Computed values

According to r2SCAN, Co₃S₄ (space group P-3m1, No. 164) has a net magnetic moment of 0.43 μB per atom.
At the r2SCAN+rVV10 level, La₂Ru₂Br (space group P-6m2, No. 187) shows a density of 6.85 g/cm³, an energy above competing phases of 25 meV/atom, a cohesive energy of 5.45 eV/atom and a states at Fermi level of 0.47 per eV per atom.
According to HSE06, RbY2AsS2 (space group P-3m1) has a calculated band gap of 1.36 eV.
According to HSE06, Pb₃WO₆ (space group R3, No. 146) has a calculated least direct gap of 3.22 eV.